{"compound": "CuAgCaSi₂", "system": "film, in (100) orientation,, roughly 8 Å in thickness, outermost Ag sites occupied by Zn", "method": "HSE", "remark": "doubtful: the k-mesh, or the interpolation on it, may be too coarse", "E_vac − EF [eV]": 3.93}
{"compound": "six-layer hexagonal barium ruthenate", "system": "Ru-site Au (Au(Ru)) (site 2 of 2), 1 out of 6", "method": "HSE", "mean density of states in a window of roughly ±0.4 eV centred on EF [states/eV per atom]": 0.324}
{"compound": "1T-niobium diselenide", "space_group": "No. 164", "system": "Nb-site Re (Re(Nb)), 1 out of 9", "method": "BEEF-vdW", "mean density of states in a window of roughly ±0.4 eV centred on EF [states/eV per atom]": 0.407}
{"compound": "ScTi4In5", "space_group": "P4/mmm", "system": "(110) surface, 8.5 Å film", "method": "GGA-PBEsol", "remark": "doubtful", "spin polarization P close to the Fermi level [%]": 3.21, "maximum spin magnetic moment on a single atom [μB]": 0.509}
{"compound": "Al₆Cu₅Rh", "space_group": "No. 65", "system": "(010) surface plane, 6.3 Å slab", "method": "GAM", "remark": "doubtful: it includes the strain energy of another functional's geometry", "surface energy σ [J/m²]": 1.57}
{"compound": "Zn2CrAl3O8", "space_group": "R-3m", "system": "neutral Zn-on-Al antisite, 28-atom cell", "method": "LDA", "net μ_spin per cell [μB]": 5, "maximum spin magnetic moment on a single atom [μB]": 2.603}
{"compound": "VHfCr₂N₄", "space_group": "No. 160", "system": "(112̄0) surface plane, 6.0 Å slab", "method": "PET-OMat-S (machine-learned potential)", "surface energy σ [J/m²]": 1.83}
{"compound": "Nb₂CN", "space_group": "No. 44", "system": "(100) surface plane, 7.4 Å slab", "method": "MACE-MPA-0 (machine-learned potential)", "surface energy σ [J/m²]": 2.14}
{"compound": "In₄Ag", "space_group": "No. 139", "system": "neutral interstitial C (Cᵢ), silver-rich, 25 atoms/cell", "method": "GGA-PBEsol", "energy of formation [eV]": 3.08}
{"compound": "Cu₄IrNb", "space_group": "No. 216", "system": "neutral Nb-on-Cu antisite (Nb(Cu)), 24-atom supercell, referenced to the pure elements", "method": "HSE", "remark": "doubtful: it includes the strain energy of another functional's geometry", "energy of formation [eV]": 1.96}
{"compound": "ZnMgO₂", "space_group": "No. 26", "system": "O-site F (F(O)) (next to 3 Mg and 1 Zn), 1 out of 16", "method": "MS-PBEl", "remark": "doubtful: it includes the strain energy of another functional's geometry", "substitutional energy [eV]": 0.59}
{"compound": "MoW₃SSe₇", "space_group": "No. 6", "method": "GFN1-xTB (tight binding)", "remark": "doubtful: it relaxed to a cell whose proportions differ from the given one's by over 8%", "theoretical widest DOS gap near the Fermi level EF [eV]": 1.231, "theoretical E_LUMO − E_HOMO [eV]": 1.231}